DFT results

According to DFT-r2SCAN, the dilute limit of Ru doping in δ-tungsten mononitride in P-6m2 (remark: it replaces W; with a chemical potential of 0.0 eV for the replaced atom) has a solution enthalpy referenced to the pure solute element of 0.23 eV.
According to DFT-r2SCAN, a (101) slab of O₇S₃Si₂Y₄ in I4₁/amd (terminated by a half-occupied layer of S, with Si beneath, from the bulk band edges) has an ionization energy of 5.75 eV.
According to r2SCAN+rVV10, Br₂GdO₂Sb in P4mm has a calculated monolayer energy gap of 2.11 eV and a calculated minimum vertical band gap of the free-standing layer of 2.93 eV.
At the DFT-HSE06 level, the F_S defect in Dy₂OS₂ in Pnma (crystallographic site 4c, frac. coords. [0.4, 0.25, 0.01]) (remark: further charges may be stable; 4f levels left out) shows a donor level (+1/0) above Ev of 3.10 eV and a donor level (+1/0) below Ec of 0.03 eV.
At the DFT-r2SCAN level, the (010) surface of Mg2Nb2O7 in C2/m (ending in MgO2 over Nb2O3, from the bulk band edges) shows an electron affinity (EA) of 3.51 eV.
At the r2SCAN+rVV10 level, a self-trapped hole (STH) in Ag₂Se₂SnTe in Cmc2₁ (remark: no self-trapped carrier was found) shows a self-trapping energy EST of 0.00 eV.
At the DFT-r2SCAN level, a (111) slab of Fe₂PtRh in P4/mmm (Fe2PtRh-terminated, with Fe2PtRh beneath) shows an isotropic surface stress f (tensile positive) of 2.6 N/m.
At the r2SCAN+rVV10 level, ordered In₀.₈₇₅Al₀.₁₂₅As in F-43m shows a volume of 27.4 Å³/atom.
According to r2SCAN+U, a random alloy of Ni0.625Cr0.375O in Fm-3m (remark: The cell didn't keep the structure that is given, since it was strained by 10%, so its values are those of a distorted form) has an average magnitude of the local Ni spin moment (atomic spheres) of 1.59 μ_B, an average magnitude of the local Cr spin moment (atomic spheres) of 2.91 μ_B and an average magnitude of the local O spin moment (atomic spheres) of 0.06 μ_B.
At the r2SCAN with HSE06 band edges level, the F_S defect in Cu₃S₄Sb in Pmn2₁ (2a site (0, 0.83, 0.11), most favorable growth conditions for the defect) (remark: further charges may be stable) shows a ΔHf (EF = E_VBM + Eg/2) of 0.97 eV.
At the DFT-HSE06 level, a neutral O vacancy (on the site with bonds of Ga 1.83, Ga 1.94, Ga 1.94 Å) in Ga2O3 (β-phase, charge 0) (remark: this method missed its lab check) shows a defect formation energy (reference: ½ O₂, isolated molecule) of 4.70 eV.
At the DFT-HSE06 level, a (110) slab of Ca₂MnO₈Ta₂ in C2/c (CaO-terminated, with O beneath, from the bulk band edges) shows an ionization energy of 4.49 eV.